compound	symmetry	system	method	remark	result
4H-silicon carbide	-	pair made of substitutional N on the C site and a N interstitial, 4H polytype, charge 0, Cs symmetry, local vibrational mode: the 5th highest of 5, mostly of atoms other than the defect's N and N, in a phonon gap	DFT (r2SCAN)	its lab check passed, but had no case like this	mode frequency (harmonic) 644 1/cm
α-alumina	-	N interstitial, charge -1, C1 symmetry, local vibrational mode: the 2nd highest of 2	DFT (r2SCAN)	its lab check passed, but had no case like this; may lie within the host's longitudinal optical band	mode frequency (harmonic) 901 1/cm
monoclinic hafnium oxide	P2_1/c	pair made of substitutional C on the O site and substitutional Zr on the Hf site, charge +4, at a 3-fold site of O, C1 symmetry, local vibrational mode: the highest of 3, mainly a stretch of O-C	PBEsol at r2SCAN's lattice	its lab check passed, but had no case like this	mode frequency (harmonic) 1280 1/cm
H-terminated Si(110) (apart from the reaction site)	-	band of the rock of SiH3 bonded to Ge (2 modes per cell) at the reacting site before the step SiH3* → SiH* + H2(g) (at two bonded surface atoms (Ge-SiH3 and Ge-H)), cell covering 1.3 square nanometres	rev-vdW-DF2	-	harmonic freq. (intensity-weighted avg.) 489 1/cm
(101) facet of SiO2 (α-cristobalite) terminated by NH2 at an areal density of 4.9 nm⁻²	-	band of the antisymmetric Si-C stretch of CH3 bonded to Si (mixed with the rock of CH3 bonded to Si; motion of the slab's own bonds; the lower in wavenumber of 2 such; one mode per cell) at the reacting site after the step N-H* + SiMe3(NMe2) → N-SiMe3* + HNMe2, cell covering 1.6 square nanometres	rev-vdW-DF2	such values missed their lab check in r2SCAN+rVV10; one of several forms of this termination; the product may have lower forms; less sure, as it couples to atoms that were held	harmonic normal-mode frequency 666 1/cm
β-Si3N4(0001) with 6.0 NH2 and 6.0 NH per nm²	-	band of the rock of NH2 bonded to Si (the lower in wavenumber of 2 such; 2 modes per cell) at the reacting site after the step N-H* + MoCl5 → N-MoCl4* + HCl, 1.5 nm² cell	rev-vdW-DF2	such values missed their lab check in r2SCAN+rVV10; the product may have lower forms; less sure, as it couples to atoms that were held	harmonic freq. (intensity-weighted avg.) 776 1/cm
gaseous CuF2⁺	-	triplet, cation of: copper difluoride	ωB97X-D3(BJ)	a ground state's spin is unsure	harmonic wavenumber of normal mode 1 of 4 in order of increasing frequency 112 1/cm; harmonic wavenumber of normal mode 2 of 4 in order of increasing frequency 170 1/cm; harmonic wavenumber of normal mode 3 of 4 in order of increasing frequency 349 1/cm; harmonic wavenumber of normal mode 4 of 4 in order of increasing frequency 773 1/cm
GaN(0001), with OH on three in four of the top Ga atoms and H2O on the rest	-	band of the wag of OH2 bonded to Ga (mixed with the bend of OH bonded to Ga; the higher in wavenumber of 2 such; 2 modes per cell), 1.0 nm² cell	DFT-PBEsol	the slab has an unscreened polarization field	harmonic freq. (intensity-weighted avg.) 1137 1/cm